Calculated properties

Compound	Space group	Case	Functional	Result
Hf₄SrBa₃O₁₂	Im3̄m	non-spin-polarized	r2SCAN	formation energy -3.67 eV/atom
Nb5Tl2Te2	P4/mmm	(001) surface, another cut	r²SCAN+rVV10	surface energy 0.38 J/m2
Li12Ge2S5	R-3m	-	HSE06 with spin-orbit coupling	band gap with spin-orbit coupling in HSE06 1.32 eV; spin splitting at the valence edge in HSE06 0.000 meV; linear coefficient of the valence edge's spin splitting in HSE06 0.00 eV Å; share of Rashba's pattern in the valence edge's spins in HSE06 0.00 %; spin splitting at the conduction edge in HSE06 0.000 meV; linear coefficient of the conduction edge's spin splitting in HSE06 0.00 eV Å
Al₉Co₂	P2₁/c	-	r2SCAN	shear modulus 83 GPa; Young's modulus 201 GPa